Simulation summary

compound, space group, case, theory, remark, radial distance R of the 4 nearest As atoms from Ru [angstrom], harmonic ruthenium–arsenic stretch constant for the 4 closest arsenic atoms [eV/Å²]
cubic BAs, F-43m, "Ru_B center, charge state +1", HSE06, "from a small supercell, whose images affect the defect strongly", 2.28, 16.0
cubic AlAs, -, "Ru_Al center, charge state +1", HSE06, -, 2.38, 8.9